Simulation summary

Q: What does r²SCAN give for neutral Li in an interstitial position (Li_i) in Ca5MgS6 (space group C2/m, No. 12) (36-atom cell, from the pure elements)?
A: The formation enthalpy is 1.21 eV.

Q: What does MS1 give for Ta4W2Mo3 (space group P-3m1) (remark: doubtful: it includes the strain energy of another functional's geometry)?
A: The heat of formation is -0.15 eV per atom.

Q: What does GGA-PBEsol give for Cr on the Nb site (Cr_Nb) (next to 5 Au and 9 Nb) in Nb3Au2 (space group I4/mmm, No. 139) (1 in 15)?
A: The substitutional energy is 1.13 eV.

Task: estimate the r2SCAN+rVV10 result for AgSnInSe3 (space group Cmcm) (remark: doubtful).
Answer: CBM effective mass 0.23 m₀

Task: estimate the GGA-PBEsol result for BaCu4P2 (space group C2/m).
Answer: lowest ω_opt(Γ) (< 0 if imaginary) 72.41 1/cm

Q: What does PET-OMat-S (machine-learned potential) give for CaPt3P (space group I4mm, No. 107)?
A: The Hill shear modulus is 50.61 GPa, the Young's modulus E in the Hill approximation is 135.3 GPa, the elastic stiffness coefficient c11 is 188.8 GPa, the elastic stiffness coefficient c12 is 104.5 GPa, the elastic stiffness coefficient c13 is 106.9 GPa and the elastic stiffness coefficient c33 is 236.8 GPa.

Q: What does GGA-PBEsol give for a film with its surfaces parallel to the (100) planes of K2PdS2 (about 9 Å thick, with Rb for the outermost K)?
A: The workfunction is 2.54 eV.

Task: estimate the HSE06+D3(BJ) result for Ti2Pt3S5Se5 (space group Cm, No. 8) (remark: doubtful: the cells may differ in a second way, such as a distortion that only some of them made, so their differences needn't come from the stated change).
Answer: calculated band gap 0.76 eV

Task: estimate the AM05 result for AlB2-type niobium diboride (space group P6/mmm, No. 191).
Answer: density of states within about 0.4 eV of the Fermi energy 0.330 states/eV per atom

Q: What does HSE12s give for the (0 1 0) face of InGaTe3 (space group Cc, No. 9) (6.4 Å film)?
A: The EA is 4.47 eV.

Task: estimate the r²SCAN result for Fe on the Pt site (Fe_Pt) (3-fold site) in Pt2Pd4GeSi2 (space group P1, No. 1) (1 in 6).
Answer: density of states within about 0.4 eV of the Fermi energy 0.218 states/eV per atom, spin polarization near the Fermi level -17.56 %, total magnetic moment per cell 2.852 μB and largest single-site spin moment (m_max) 3.036 μB

Task: estimate the r²SCAN result for Al7P4SbAs2 (space group P1).
Answer: polycrystalline longitudinal sound velocity 6.769 km s⁻¹, transverse sound velocity v_t of the polycrystalline aggregate 3.873 km s⁻¹ and θ_D from the mean sound velocity 455.5 K

Task: estimate the optB88-vdW result for Mo substituting for Ti in ZrTiTa2N4 (space group Pmm2) (1 in 4) (remark: doubtful: it includes the strain energy of another functional's geometry).
Answer: substitutional energy 2.73 eV

Task: estimate the r2SCAN+rVV10 result for Zn substituting for Pt in Ir2Pt (space group Cmcm) (1 in 12) (remark: doubtful: it includes the strain energy of another functional's geometry).
Answer: substitutional energy -0.61 eV

Task: estimate the GGA-PBEsol result for the (100) surface of Pd3Ni7 (space group C2/m) (6.4 Å film).
Answer: surface energy per unit area 2.30 J m-2

Task: estimate the HISS result for the (110) surface of Ga2GeTe (space group I-42d) (4.2 Å film).
Answer: calculated band gap 1.89 eV

Q: What does GGA-PBEsol give for the (110) surface of Ni3Ga2Al (space group P4/mmm) (4.0 Å film)?
A: The calculated band gap is 0.00 eV.

Task: estimate the HSE result for the (0 1 0) face of Mg2Ga2Al3 (space group C2/m, No. 12) (10.1 Å film) (remark: doubtful: it includes the strain energy of another functional's geometry).
Answer: surface energy per unit area 0.97 J m-2

Task: estimate the HSE12s result for a film with its surfaces parallel to the (10-10) planes of Sc3Ga (about 11 Å thick, with Ti for the outermost Sc).
Answer: density of states within about 0.2 eV of the Fermi energy 0.453 states/eV per atom, spin polarization near the Fermi level -17.48 % and largest single-site spin moment (m_max) 1.798 μB

Q: What does HSE12s give for Pd substituting for Rh in NbRh (space group P4/mmm) (6.25% Pd)?
A: The density of states within about 0.4 eV of the Fermi energy is 0.679 states/eV per atom.

Q: What does MACE-MPA-0 (machine-learned potential) give for Sc on the Pt site (Sc_Pt) in Cu3Au-type PtCu3 (1 in 8)?
A: The substitutional energy is -0.09 eV.

Task: estimate the GGA-PBEsol result for neutral Ga on the C site (Ga_C) in Hf3GaC2 (space group P63/mmc, No. 194) (36-atom cell).
Answer: density of states within about 0.4 eV of the Fermi energy 0.310 states/eV per atom

Q: What does HSE give for P on the Sb site (P_Sb) (next to 2 Y and 4 Zr) in Y2ZrSb3 (space group I4/mmm, No. 139) (1 in 15)?
A: The density of states within about 0.4 eV of the Fermi energy is 0.199 states/eV per atom.

Q: What does LDA give for the (1 1 1) face of VRh3 (space group Pm-3m, No. 221) (6.5 Å film)?
A: The workfunction is 5.23 eV.

Q: What does r2SCAN+D3(BJ) give for a neutral vacancy on the Se sublattice (V_Se) (site 2 of 5) in Hf4SnSe10 (space group C2/m, No. 12) (30-atom cell, from the pure elements)?
A: The formation enthalpy is 2.69 eV.

Q: What does r²SCAN give for neutral Hf on the Al site (Hf_Al) (site 3 of 4) in ScHf2Al9 (space group P4/mmm, No. 123) (24-atom cell)?
A: The density of states within about 0.4 eV of the Fermi energy is 0.355 states/eV per atom.

Task: estimate the sX-LDA result for the (100) surface of InGaPSb (space group Pmm2) (10.5 Å film).
Answer: EA 4.17 eV

Q: What does GGA-PBEsol give for a neutral vacancy on the Ba sublattice (V_Ba) in BaZn3Ga (space group I4mm, No. 107) (25-atom cell)?
A: The density of states within about 0.4 eV of the Fermi energy is 0.525 states/eV per atom.

Task: estimate the GGA-PBEsol result for Sb substituting for As in In5N2PAs2 (space group Cm) (1 in 6).
Answer: density of states within about 0.4 eV of the Fermi energy 0.069 states/eV per atom

Q: What does vdW-DF2 give for AgSnCrSe3 (space group Cmcm, No. 63) (remark: doubtful: it includes the strain energy of another functional's geometry)?
A: The heat of formation is -0.29 eV per atom.

Q: What does optPBE-vdW give for Se on the O site (Se_O) (site 1 of 3) in a sheet of arsenic dioxide (1 in 16) (remark: doubtful)?
A: The EA is 4.50 eV.

Q: What does r2SCAN+SOC give for In on the Ga site (In_Ga) (site 1 of 4) in Ga6P2As3Sb (space group Pmm2, No. 25) (1 in 12)?
A: The calculated largest energy gap near the Fermi level is 0.563 eV and the calculated occupied-unoccupied gap is 0.563 eV.